Crystal  System  Theory  Remark  Energy of the final state relative to the neutral site alone and H2O in the gas [eV]
a regular Si-O bond near the interface of nitrided SiO2 on Si(001)  0.9 Å into the amorphous SiO2 from interface 1, total charge 0, reaction: among the atoms of Si-O + H2O, a step that breaks O-H and forms Si-O and O-H  HISS  one path at one site in one model; not checked against measurements  1.57
oxygen vacancy near the a-Al2O3/a-SiO2 interface  6.1 Å into the amorphous SiO2 from interface 1, total charge 0, reaction: among the atoms of Si-Si + H2O, a step that breaks O-H and forms Si-H  HISS  one path at one site in one model; may include a change elsewhere in the stack; not checked against measurements  -4.12